hafnium titanium zinc nitride (HfTiZnN) [No. 63], (001) face by r²SCAN => work function 3.8 eV
TmPt2 [Fd-3m] by r²SCAN (remark: +1.34 eV on another face) => adsorption energy of H less that of CO by r2SCAN 1.64 eV
SrZr(BO3)2 [R-3] by an optimally tuned hybrid (PBE-based) => tuned share of exact exchange at short range 32.0 %, spread of the Wannier function that it's tuned on 0.98 Å²
double perovskite Ca2InTaO6 by r²SCAN => net moment 0.0 μB/atom
Hf2AlN MAX phase [P63/mmc], interstitial Co by r²SCAN => binding energy of one added Co atom -0.38 eV, volume that one added Co atom takes up 5.8 Å³, change of the cell's net moment with one Co atom added 1.27 μB
Al4SiC4 [No. 62] by r²SCAN => density-of-states mass of the electrons 0.66 mₑ, density-of-states mass of the holes 2.84 mₑ, electrons' least distance to the next band, among the states near their edge 0.00 eV, electron mass in the lightest direction 0.26 mₑ, electron mass in the heaviest direction 0.55 mₑ, distance from the electrons' edge to the other spin's 0.00 eV
Zn3Se2S [No. 9] by r2SCAN+rVV10 => net moment 0.0 μB/atom
α-Ge3N4, Mn incorporated on the Ge sublattice by the study of a defect (r2SCAN, along one configuration coordinate) => width of the defect's emission band at half its height, at 300 K 0.55 eV, defect's Huang-Rhys factor 8.7
cobalt gold telluride (Co2AuTe4) [No. 12], (101) face, spin-unpolarized by r2SCAN+rVV10 => surface energy 0.5 J/m2
gamma′-TiCo3 by GGA-PBEsol (remark: the magnetic order is undecided) => net moment 0.2 μB/atom
LaCo4Ni intermetallic [No. 187] by r²SCAN => energy of formation 0.0 eV/atom
Ti3Tc2Al intermetallic [No. 123] by r²SCAN => theoretical band gap 0.0 eV
La2Cu4Ge3As [P4mm], (103) surface by the study of adsorption in HSE06 (starting from r2SCAN's structures) (remark: on one of two sides that nearly tie) => adsorption energy of COOH by HSE06 -1.16 eV, adsorption energy of COOH less that of HCOO by HSE06 1.268 eV
CaPdZn [Imma] by r²SCAN => energy of formation -0.6 eV/atom
gallium oxide (GaO) [No. 44], O-site vacancy by the study of a defect (r2SCAN, against HSE06's band edges) => mid-gap formation energy of an O vacancy at the oxygen-poor limit 1.09 eV
magnesium indium chromium sulfide (MgInCrS4) [No. 74] by r²SCAN => bulk modulus 78 GPa